First-principles data

YbPd₂Pt (P4/mmm, no. 123) by r²SCAN -> ΔE_mix vs. Pm-3m YbPt₃ and Pm-3m YbPd₃ -11.09 meV per atom